Calculated properties

According to r2SCAN+D3(BJ), CF3I in Cmce, no. 64 (at 1.5 GPa) has a hole eff. mass (directional harmonic avg.) of 1.462 mₑ.
According to PBEsol, Al7P4Sb3 in R3, no. 146 (-1% biaxial strain in the (11-20) plane) has a hole eff. mass (directional harmonic avg.) of 0.321 mₑ, an energy difference ΔE with respect to the unstrained lattice of 2.115 meV atom⁻¹ and an average of the two in-plane principal stresses (tension taken as positive) of -1.396 GPa.
According to PBEsol, B6Ga2N5P3 in P3m1, no. 156 (remark: doubtful: the gap is so narrow that the bands may be inverted) has a hole eff. mass (directional harmonic avg.) of 0.382 mₑ.
According to rev-vdW-DF2, O4Sn3Zn in P4mm, no. 99 has a hole eff. mass (directional harmonic avg.) of 1.236 mₑ.